compound & system & theory & remark & result \\
\hline
H2(ads) → 2 H(ads) on Cp-covered Rh(211) (2.2 Cp nm⁻²) & 1.78 nm² cell & RPBE//rev-vdW-DF2 & not checked against measurements; the layer rearranges into a higher form than its reference, and a lower one may exist; it may split as it lands & reaction energy (each species adsorbed separately) -0.62 eV \\
CCHCHCO* dissociation to CCHCHC* + O* at the (100) surface of iridium & - & RPBE//rev-vdW-DF2 & not checked against measurements & reaction energy (each species adsorbed separately) 0.31 eV \\
SiI* ⟶ I* + Si* dissociation on the Si-terminated (110) facet of Mo5Si3 & - & RPBE//rev-vdW-DF2 & not checked against measurements & reaction energy (each species adsorbed separately) -0.23 eV \\
the reaction AlH(dmap)* → Al(dmap)* + H* on Al/Cu-terminated η2-CuAl(001) (axes b < c < a) & dmap: 1-dimethylamino-2-propoxide & optB88-vdW//rev-vdW-DF2 & this method puts whole depositions too far uphill & reaction energy (each species adsorbed separately) 0.26 eV \\
clean monoclinic ZrO2(-111) surface & ligand transfer O* + PCl3 → O-PCl2* + Cl*, which hands Cl to a top Zr atom (originally bonded to 6 O), 1.33 nm² cell & HSE06-D3(BJ)//r2SCAN+rVV10 & not checked against measurements; other bonds change too & reaction energy (from the separated reactants to the product) -3.16 eV \\
a-SiOCN containing 11 at.% H (Si40O40N18C10H14 cell) & reaction Si-N + H2S → Si-SH + H-N of one molecule with one Si-N bond, at one 1.74 Å bond picked for a low transition state, with the attacked Si bonded to 1 O, 1 N and 2 C, and the leaving N to 1 H and 2 Si at angles of 113° and 121° to the bond & r2SCAN on r2SCAN+rVV10 geometries & the same calculation in r2SCAN+rVV10 missed its lab check on reaction energies; the glass is a bond-switching model; the attacked bond doesn't fully break & reaction energy (from the free gas and the empty glass, negative if favourable) 0.53 eV \\
reaction Ru(CH2CHCHCH2)(PhEt)* + O* → Ru(CH2CHCHCH2)* + cyclo[C(CH2CH3)(O)CHCHCHCHCH]* on Ru(0001) & PhEt: ethylbenzene & RPBE//rev-vdW-DF2 & this method puts whole depositions too far uphill; a bond is so stretched that an adsorbate may be little more than its pieces & reaction energy (each species adsorbed separately) 0.45 eV \\
amorphous SiO2 with 1.4 free OH per nm² & etch step (*O)3SiF + HF(g) → (*O)2SiF2 + *OH (HF breaking the Si-O back bond, with a neighbouring group of the surface as the proton's relay), at the Si that starts bonded to F at 1.58, O at 1.62, O at 1.64 and O at 1.66 Å, whose 1.62 Å bond breaks, 1.45 nm² cell & RPBE//r2SCAN+rVV10 & not checked against measurements; one patch of a glass that a learned potential made; one site of one small amorphous model; the surface is metastable, as it has a lower form & reaction energy (from the separated reactants to the product, at the best site found) -1.38 eV \\
otherwise clean Ge(001)-2×1 with an in-plane strain of −3.0% & reaction SiH3* → SiH2* + H* (decomposition of an adsorbed fragment; the group's H moves to a surface Ge atom that is three or more bonds from its site, and its Si atom bonds to a surface Ge atom that is two bonds from its site) at the two atoms of one dimer (Ge-SiH3 and Ge-H), 2.41 nm² cell & rev-vdW-DF2//r2SCAN+rVV10 & not checked against measurements; a state with two lone dangling bonds may have a lower, spin-polarized form & reaction energy 0.52 eV \\
amorphous silicon nitride with excess silicon and 13 at.% incorporated H (SiN:H, simulated as Si52N56H16) & reaction Si-Si + H2 → Si-H + H-Si of one molecule with one Si-Si bond, at one 2.37 Å bond picked as typical, with the attacked Si bonded to 2 N and 2 Si, and the leaving Si to 1 H, 2 N and 1 Si at angles of 100°, 114° and 119° to the bond & rev-vdW-DF2 on r2SCAN+rVV10 geometries & the same calculation in r2SCAN+rVV10 missed its lab check on reaction energies; the glass is a bond-switching model & reaction energy (from the free gas and the empty glass, negative if favourable) 0.89 eV \\
Si(100)-(2×1), with one Cl on each dimer atom & etch step (*Si)SiCl3 + H2O(g) → *SiH + SiCl3(OH)(g) (H2O breaking the last Si-Si back bond; once the site has reacted with 2 Cl2), 1.18 nm² cell & HSE06-D3(BJ)//r2SCAN+rVV10 with a CCSD(T) cluster correction & not checked against measurements; includes the strain of a crowded layer; may include the relief of strain in an etched pit & reaction energy (from the separated reactants to the separated products) -3.06 eV; reaction energy (from the separated reactants to the adsorbed products, before desorption) -3.51 eV; desorption energy of the gaseous product 0.46 eV \\
surface reaction Mo(NH3)(PF3)(ads) → Mo(NH3)(ads) + PF3(ads) on Mo/N-terminated β-Mo2N(001) & - & optB88-vdW//rev-vdW-DF2 & this method puts whole depositions too far uphill & reaction energy (each species adsorbed separately) -0.17 eV \\
NH2/NH-terminated β-Si3N4(0001) (6.0 and 6.0 nm⁻², respectively) & reaction Ta-N-H* + TiCl4 → Ta-N-TiCl3* + HCl (next cycle's ligand exchange; following N-H* + TaCl5 → N-TaCl4* + HCl and then N-TaCl4* + NH3 → N-TaCl3(NH2)* + HCl and then N-TaCl3(NH2)* + NH3 → N-TaCl2(NH2)2* + HCl and then N-TaCl2(NH2)2* + NH3 → N-TaCl(NH2)3* + HCl and then N-TaCl(NH2)3* + NH3 → N-Ta(NH2)4* + HCl; the grafted Ta is bonded to one NH of the surface), 1.50 nm² cell & r2SCAN+rVV10 & not checked against measurements & reaction energy (from the separated reactants to the separated products) -0.49 eV; reaction energy (from the separated reactants to the adsorbed products, before desorption) -0.89 eV; desorption energy of the gaseous product 0.41 eV \\
the reaction AlH(CH3)2I* + Cu* → AlH(CH3)I* + Cu(CH3)* on Al/Cu-terminated θ-CuAl2(101) & - & optB88-vdW//rev-vdW-DF2 & this method puts whole depositions too far uphill; a bond is so stretched that an adsorbate may be little more than its pieces & reaction energy (each species adsorbed separately) 0.31 eV \\
a-La2Si2O7 & reaction Si-O + HF → Si-F + H-O of one molecule with one Si-O bond, at one 1.61 Å bond picked as typical, with the attacked Si bonded to 4 O, and the leaving O to 1 Si and 3 La at angles of 94°, 96° and 145° to the bond & r2SCAN on r2SCAN+rVV10 geometries & the same calculation in r2SCAN+rVV10 missed its lab check on reaction energies; a learned potential made the glass; other bonds change too; the search is unsure in glasses with a metal; the attacked bond doesn't fully break & reaction energy (from the free gas and the empty glass, negative if favourable) 0.65 eV \\
the reaction Al(N(CH3)2)2* → Al(N(CH3)2)* + N(CH3)2* on Al/Ru-terminated RuAl(110) & - & RPBE//rev-vdW-DF2 & this method puts whole depositions too far uphill & reaction energy (each species adsorbed separately) -0.16 eV \\
the reaction MoO2Cl2* + Si* → MoO2Cl* + SiCl* on Si-terminated Mo3Si(110) precovered with 11.8 O per nm² & 1.35 nm² cell & optB88-vdW//rev-vdW-DF2 & this method puts whole depositions too far uphill; the surface itself rearranges; the layer rearranges into a higher form than its reference, and a lower one may exist; it may split as it lands; an adsorbed state may be short-lived; the layer has a lower arrangement that the search missed & reaction energy (each species adsorbed separately) -0.87 eV \\
a-HfSiO4 & reaction Si-O + HCl → Si-Cl + H-O of one molecule with one Si-O bond, lowest found in a search over such bonds & PBE0-D3(BJ) on r2SCAN+rVV10 geometries & the same calculation in r2SCAN+rVV10 missed its lab check on reaction energies; a learned potential made the glass; the search is unsure in glasses with a metal; the attacked bond doesn't fully break & reaction energy (from the free gas and the empty glass, negative if favourable) -0.69 eV \\
a-LaAlO3 & reaction Al-O + CH3OH → Al-OCH3 + H-O of one molecule with one Al-O bond, at one 1.72 Å bond picked as typical, with the attacked Al bonded to 4 O, and the leaving O to 1 Al and 2 La at angles of 127° and 127° to the bond & PBE0-D3(BJ) on r2SCAN+rVV10 geometries & the same calculation in r2SCAN+rVV10 missed its lab check on reaction energies; a learned potential made the glass; other bonds change too; the search is unsure in glasses with a metal; the molecule splits at another bond first; the attacked bond doesn't fully break & reaction energy (from the free gas and the empty glass, negative if favourable) 2.02 eV \\
(10-10) face of AlN, otherwise bare & reaction C2H5* + H* → C2H6(g) (recombinative desorption) at two top atoms that face each other across a trough (Al-C2H5 and N-H), 1.23 nm² cell & RPBE//r2SCAN+rVV10 & not checked against measurements; the initial surface has a lower form & reaction energy (to the separated products) 0.49 eV \\
reaction SiH2I2* → SiHI2* + H* on Si-terminated tetragonal MoSi2(112) precovered with 3.6 (Cp) per nm² & 1.65 nm² cell & rev-vdW-DF2 & not checked against measurements; the layer rearranges into a higher form than its reference, and a lower one may exist; the search may have missed a lower arrangement of the layer & reaction energy (each species adsorbed separately) 0.15 eV \\
fivefold site on the (100) surface of ScF3 & ligand transfer F* + BCl3 → Cl* + BFCl2, which hands Cl to a top Sc atom (originally bonded to 5 F; already with 1 Cl in place of as many F), 1.62 nm² cell & ωB97M-V//r2SCAN+rVV10 & not checked against measurements; other bonds change too & reaction energy (from the separated reactants to the adsorbed products, before desorption) -0.64 eV \\
a-InGaZnO4 & reaction In-O + HF → In-F + H-O of one molecule with one In-O bond, at one 2.12 Å bond picked for a low transition state, with the attacked In bonded to 6 O, and the leaving O to 1 Zn and 2 In at angles of 116° and 138° to the bond & r2SCAN+rVV10 & this method missed its lab check on reaction energies; a learned potential made the glass; other bonds change too; the search is unsure in glasses with a metal; the molecule falls apart with no barrier; the attacked bond doesn't fully break & reaction energy (from the free gas and the empty glass, negative if favourable) -1.08 eV \\
amorphous SiOₓ with x = 1.75 (modelled as Si40O70) & reaction Si-Si + HBr → Si-Br + H-Si of one molecule with one Si-Si bond, at one 2.32 Å bond picked as typical, with the attacked Si bonded to 3 O and 1 Si, and the leaving Si to 2 O and 2 Si at angles of 106°, 106° and 117° to the bond & PBE0-D3(BJ) on r2SCAN+rVV10 geometries & the same calculation in r2SCAN+rVV10 missed its lab check on reaction energies; the glass is a bond-switching model; other bonds change too & reaction energy (from the free gas and the empty glass, negative if favourable) 2.16 eV \\
dissociation of adsorbed Hf(NH2)F3 into adsorbed Hf(NH)F3 and H on the Hf/N-terminated HfN(100) surface & - & rev-vdW-DF2 & this method puts whole depositions too far uphill & reaction energy (each species adsorbed separately) -0.34 eV \\
Ta(CH3)NCl2* → TaNCl2* + CH3* on the N-terminated ε-TaN(10-11) surface & - & r2SCAN+rVV10//rev-vdW-DF2 & this method puts whole depositions too far uphill & reaction energy (each species adsorbed separately) -0.59 eV \\
reaction Al(CH3)3* + ZrCl4* → Al(CH3)3Cl* + ZrCl3* on Al-terminated D023-ZrAl3(110) & - & RPBE//rev-vdW-DF2 & this method puts whole depositions too far uphill & reaction energy (each species adsorbed separately) 0.76 eV \\
H-covered In0.25Ga0.75N(0001) surface & reaction H* + H* → H2(g) (recombinative desorption) at two neighbouring top atoms (Ga-H and Ga-H), H on three top atoms in four, 1.11 nm² cell & RPBE//r2SCAN+rVV10 & not checked against measurements; one random arrangement of the alloy & reaction energy (to the separated products) 1.79 eV; reaction energy (to the adsorbed products, before desorption) 1.86 eV; desorption energy of the gaseous product -0.07 eV \\
clean MgO(100) surface & ligand transfer O* + MoF6 → O-MoF5* + F*, which hands F to a top Mg atom (originally bonded to 5 O), 1.41 nm² cell & rev-vdW-DF2//r2SCAN+rVV10 & not checked against measurements; includes a rearrangement of the surface; its electronic state is in doubt; the path was followed in a higher electronic state & reaction energy (from the separated reactants to the product) -0.73 eV \\
clean AlAs(110) slab & reaction GaCl3(g) → GaCl2* + Cl* (dissociative adsorption; GaCl2 goes to the As atom and Cl to the Al atom) at two bonded surface atoms (bare Al and bare As), 1.36 nm² cell & RPBE//r2SCAN+rVV10 & not checked against measurements; other bonds change too & reaction energy (from the separated reactants to the product) -1.19 eV \\
*N2O → *N2 + *O on C6H6*-precovered Mo(110), 1.7 C6H6* nm⁻² & 1.75 nm² cell & rev-vdW-DF2 & not checked against measurements; an adsorbed state may be short-lived; it may split as it lands & reaction energy (each species adsorbed separately) -3.20 eV \\
reaction Ni(CH2CHCH)* → Ni* + CH2CHCH* on Ni-terminated δ-Ni2Si(100) (axes b < a < c) precovered with 8.6 SiCl per nm² & 1.05 nm² cell & rev-vdW-DF2 & this method puts whole depositions too far uphill; the layer rearranges into a higher form than its reference, and a lower one may exist; the layer rearranges into a lower form than its reference; the surface itself rearranges; the layer has a lower arrangement that the search missed & reaction energy (each species adsorbed separately) 1.58 eV \\